At the HSE06-D3//r2SCAN+rVV10 level, HCOOH adsorbed on the hydroxylated monoclinic HfO2 (-111) surface (2.3 terminal OH/nm² and 2.3 bridging OH/nm²) (coverage 0.76 per nm², intact) (remark: not checked against measurements; at best metastable, as a reacted form is lower in r2SCAN+rVV10) shows an adsorption energy, defined as E(adsorbate/surface) − E(surface) − E(free adsorbate) of -1.39 eV.
According to ωB97M-V//r2SCAN+rVV10, ClF3 on the 2×1 Si(100) surface, each dimer half NH2- and half H-terminated, with the NH2 ends all on one side of the row (coverage 0.85 per nm², intact) (remark: not checked against measurements; at best metastable, as a reacted form is lower in r2SCAN+rVV10) has an adsorption energy, defined as E(adsorbate/surface) − E(surface) − E(free adsorbate) of -0.65 eV.
According to rev-vdW-DF2, cyclo[CH2CH2CH2CH2CH2] adsorbed on Al-terminated Al3Ti(110) (remark: this method missed its lab check) has an energy of adsorption (negative = exothermic) of -0.39 eV and an E_f (vs. CH4(g), H2(g)) of 3.07 eV.
At the rev-vdW-DF2//r2SCAN+rVV10 level, BuNH2 adsorbed on β-Si3N4(0001) with 6.0 NH2 and 6.0 NH per nm² (coverage 0.67 per nm², intact) (remark: not checked against measurements) shows an adsorption energy, defined as E(adsorbate/surface) − E(surface) − E(free adsorbate) of -0.44 eV.
According to rev-vdW-DF2, Al(CH3)2F adsorbate on RuAl(100), Al-terminated (remark: this method missed its lab check) has an energy of adsorption (negative = exothermic) of -1.90 eV and a formation energy taking Al(s), CH4(g), HF(g) and H2(g) as the reference states of -2.00 eV.
At the ωB97M-V//r2SCAN+rVV10 level, NH2 adsorbed at the bare (110) facet of InP (coverage 0.68 per nm², intact) (remark: the same calculation in r2SCAN+rVV10 missed its lab check) shows an adsorption energy, defined as E(adsorbate/surface) − E(surface) − E(free adsorbate) of -1.67 eV.
At the r2SCAN+rVV10 level, GaEt3 adsorbed on bare Co(0001) (coverage 1.19 per nm², intact) (remark: this method missed its lab check; at best metastable, as a reacted form is lower in r2SCAN+rVV10) shows an adsorption energy, defined as E(adsorbate/surface) − E(surface) − E(free adsorbate) of -1.62 eV.
According to r2SCAN+rVV10//rev-vdW-DF2, atomic iodine adsorbed on rhodium (111) (remark: the same calculation in rev-vdW-DF2 missed its lab check; the slab's lower magnetic state isn't used) has an energy of adsorption (negative = exothermic) of -3.62 eV and an E_f (vs. HI(g), H2(g)) of -2.53 eV.
At the rev-vdW-DF2//r2SCAN+rVV10 level, AlMe3 adsorbed on bare α-quartz SiO2(0001), closed by siloxane bridges (coverage 0.70 per nm², intact) (remark: not checked against measurements; counts from the monomer, though the vapour can be largely dimers) shows an adsorption energy, defined as E(adsorbate/surface) − E(surface) − E(free adsorbate) of -0.46 eV.
According to rev-vdW-DF2, SiH2(NEt2)2 adsorbed on bare cubic TaN(100), distorted (coverage 0.65 per nm², intact) (remark: the same calculation in r2SCAN+rVV10 missed its lab check; the thin slab distorts; the surface is metastable, as it has a lower form) has an adsorption energy, defined as E(adsorbate/surface) − E(surface) − E(free adsorbate) of -2.59 eV.
At the r2SCAN+rVV10//rev-vdW-DF2 level, CO adsorbed on Ru(0001) precovered with 9.8 CO per nm² (1.02 nm² cell) (remark: the same calculation in rev-vdW-DF2 missed its lab check on clean surfaces) shows an energy of adsorption (negative = exothermic) of -1.84 eV and an adsorption energy relative to that on the clean surface (positive = destabilized) of 0.38 eV.
According to r2SCAN+rVV10//rev-vdW-DF2, atomic Cl adsorbed on Al-terminated θ-CuAl2(001) precovered with 4.1 CH3 per nm² (1.46 nm² cell) (remark: the same calculation in rev-vdW-DF2 missed its lab check on clean surfaces; the surface itself rearranges) has an energy of adsorption (negative = exothermic) of -4.10 eV and an adsorption energy relative to that on the clean surface (positive = destabilized) of -0.19 eV.
At the ωB97M-V//r2SCAN+rVV10 level, iPrOH adsorbed on bare α-Al2O3(0001) (coverage 0.73 per nm², intact) shows an adsorption energy, defined as E(adsorbate/surface) − E(surface) − E(free adsorbate) of -1.84 eV.
According to rev-vdW-DF2, acetone adsorbed on W(110), with half a layer of O in threefold hollows (2×1) (coverage 0.88 per nm², intact) (remark: not checked against measurements) has an adsorption energy, defined as E(adsorbate/surface) − E(surface) − E(free adsorbate) of -1.10 eV.
According to rev-vdW-DF2//r2SCAN+rVV10, NH3 adsorbed on a free monolayer of h-BN (coverage 0.74 per nm², intact) (remark: not checked against measurements) has an adsorption energy, defined as E(adsorbate/surface) − E(surface) − E(free adsorbate) of -0.13 eV.
At the RPBE-D3//r2SCAN+rVV10 level, TiBr4/Ge(100)-p(2×2), clean surface with buckled dimers (coverage 0.78 per nm², intact) (remark: the same calculation in r2SCAN+rVV10 missed its lab check) shows an adsorption energy, defined as E(adsorbate/surface) − E(surface) − E(free adsorbate) of -1.10 eV.
According to rev-vdW-DF2//r2SCAN+rVV10, adsorbed WCl6 on a bare monoclinic ZrO2 (-111) surface (coverage 0.75 per nm², intact) (remark: not checked against measurements; at best metastable, as a reacted form is lower in r2SCAN+rVV10; a bond of the surface opens) has an adsorption energy, defined as E(adsorbate/surface) − E(surface) − E(free adsorbate) of -1.36 eV.
At the rev-vdW-DF2 level, BuOH adsorbed on TiN(111), with a full layer of O in the places of the next N, and H on one O in three (coverage 1.08 per nm², intact) (remark: not checked against measurements; an idealized termination) shows an adsorption energy, defined as E(adsorbate/surface) − E(surface) − E(free adsorbate) of -0.87 eV.
According to r2SCAN+rVV10//rev-vdW-DF2, adsorbed AlH2(N(CH3)2) on Al3Sc(111) with Al/Sc termination (remark: the same calculation in rev-vdW-DF2 missed its lab check) has an energy of adsorption (negative = exothermic) of -2.19 eV and a formation energy taking Al(s), CH4(g), NH3(g) and H2(g) as the reference states of 0.56 eV.
At the rev-vdW-DF2 level, MoO2(acac)2 adsorbed on Mo(110) precovered with 11.4 Si per nm² (1.75 nm² cell, acac: acetylacetonate) (remark: this method missed its lab check on clean surfaces) shows an energy of adsorption (negative = exothermic) of -3.14 eV.
At the r2SCAN+rVV10 level, SiH3(NiPr2) adsorbate on a clean bixbyite Y2O3(111) slab (coverage 0.52 per nm², intact) (remark: not checked against measurements) shows an adsorption energy, defined as E(adsorbate/surface) − E(surface) − E(free adsorbate) of -1.79 eV.
At the HSE06-D3//r2SCAN+rVV10 level, CO on hydroxylated anatase TiO2(001) with 4.7 terminal OH per nm² (coverage 0.78 per nm², intact) (remark: not checked against measurements; the real surface's reconstruction is left out) shows an adsorption energy, defined as E(adsorbate/surface) − E(surface) − E(free adsorbate) of -0.29 eV.
At the r2SCAN+rVV10//rev-vdW-DF2 level, SiBr2I2 adsorbate on Mo3Si(110), Si-terminated (remark: the same calculation in rev-vdW-DF2 missed its lab check) shows an energy of adsorption (negative = exothermic) of -2.24 eV and an E_f (vs. HBr(g), SiH4(g), HI(g), H2(g)) of -5.17 eV.
According to r2SCAN+rVV10//rev-vdW-DF2, tmeda adsorbed on Si-terminated CoSi2(111) precovered with 16.1 Si per nm² (1.12 nm² cell, tmeda: tetramethylethylenediamine) (remark: the same calculation in rev-vdW-DF2 missed its lab check on clean surfaces) has an energy of adsorption (negative = exothermic) of -1.49 eV and an adsorption energy relative to that on the clean surface (positive = destabilized) of 0.39 eV.